Calculated properties

* 4.5×10²⁰ cm⁻³ P-doped SiC (polytype 3C, F-43m, Si-site dopant fraction 0.926%), periodic array of neutral dopants, at the undoped r2SCAN lattice, no spin-orbit coupling: TASK on r²SCAN geometries (remark: not checked against measurements) height of the Fermi level above the conduction band bottom 0.319 eV
* SnO2:H (P42/mnm, 1.04% of O sites, [H] = 5.7×10²⁰ cm⁻³), periodic array of neutral dopants, at the undoped r2SCAN lattice, no spin-orbit coupling: TASK on r²SCAN geometries (remark: not checked against measurements) height of the Fermi level above the conduction band bottom 0.731 eV
* diamond-structure Ge (Fd-3m) in which As replaces 0.781% of the atoms (N_As = 3.4×10²⁰ cm⁻³), periodic array of neutral dopants, at the undoped r2SCAN lattice, no spin-orbit coupling, conduction band edge taken at L: LAK on r²SCAN geometries (remark: not checked against measurements; the sampled k-points may miss some valleys) Fermi energy measured from the bottom of the conduction band in the dopant-free host with as many added electrons and a uniform neutralizing background 0.271 eV
* β-Ga2O3 (C2/m) with Sn on 1.67% of the Ga sites (6.3×10²⁰ cm⁻³), periodic array of neutral dopants, site beside 6 O, at the undoped r2SCAN lattice, site symmetry m, no spin-orbit coupling: r²SCAN (remark: not checked against measurements) Fermi energy measured from the bottom of the conduction band in the dopant-free host with as many added electrons and a uniform neutralizing background 0.840 eV
* Sn-substituted R3m InGaZnO4 (Ga-site fraction 6.25%, dopant density 7.7×10²⁰ cm⁻³), crystal with Ga and Zn in separate layers, periodic array of neutral dopants, at the undoped r2SCAN lattice, no spin-orbit coupling: r²SCAN (remark: not checked against measurements) Fermi energy referenced to the CBM (RBA, dopant-free host, same electron density) 1.000 eV, rigid-band DOS at EF of the host at the same n-type carrier concentration 1.5e+21 per eV per cm³
* InGaZnO4 (R3m) with Hf on 6.25% of the Ga sites (7.7×10²⁰ cm⁻³), crystal with Ga and Zn in separate layers, periodic array of neutral dopants, at the undoped r2SCAN lattice, no spin-orbit coupling: LAK on r²SCAN geometries (remark: not checked against measurements) height of the Fermi level above the conduction band bottom 0.949 eV
* rhombohedral InGaZnO4 (R3m) with Zr substituting for 11.1% of the In (1.4×10²¹ dopants per cm³), crystal with Ga and Zn in separate layers, periodic array of neutral dopants, at the undoped r2SCAN lattice, no spin-orbit coupling: r²SCAN (remark: not checked against measurements) Fermi energy measured from the bottom of the conduction band in the dopant-free host with as many added electrons and a uniform neutralizing background 1.344 eV
* phosphorus-doped SiGe (F-43m) with a dopant concentration of 7.3×10²⁰ atoms/cm³ (3.12% of the silicon replaced), ordered alloy, periodic array of neutral dopants, at the undoped r2SCAN lattice, no spin-orbit coupling: TASK on r²SCAN geometries (remark: not checked against measurements) height of the Fermi level above the conduction band bottom 0.216 eV
* GaN (space group P63mc) doped with 2.7×10²¹ cm⁻³ O (6.25% of the N sublattice), periodic array of neutral dopants, at the undoped r2SCAN lattice, no spin-orbit coupling: r²SCAN (remark: not checked against measurements; the Fermi level is uncertain) height of the Fermi level above the conduction band bottom 1.831 eV
* 3C-SiC (F-43m) with Bi on 0.926% of the C sites (4.5×10²⁰ cm⁻³), periodic array of neutral dopants, at the undoped r2SCAN lattice, no spin-orbit coupling: LAK on r²SCAN geometries (remark: not checked against measurements) Fermi energy referenced to the CBM (RBA, dopant-free host, same electron density) 0.295 eV, rigid-band DOS at EF of the host at the same n-type carrier concentration 2.4e+21 per eV per cm³
* silicon-doped InAs (F-43m) with a dopant concentration of 5.6×10²⁰ atoms/cm³ (3.12% of the indium replaced), periodic array of neutral dopants, at the undoped r2SCAN+rVV10 lattice, no spin-orbit coupling: HSE06 on r²SCAN geometries (remark: not checked against measurements) Fermi energy referenced to the CBM (RBA, dopant-free host, same electron density) 1.359 eV, rigid-band DOS at EF of the host at the same n-type carrier concentration 3e+21 per eV per cm³
* In2O3 (Ia-3) with Sn on 3.12% of the In sites (9.5×10²⁰ cm⁻³), periodic array of neutral dopants, site beside 6 O, at the undoped r2SCAN lattice, site symmetry -3, no spin-orbit coupling: TASK on r²SCAN geometries (remark: not checked against measurements; another form is close in energy, and other methods may prefer it) height of the Fermi level above the conduction band bottom 1.105 eV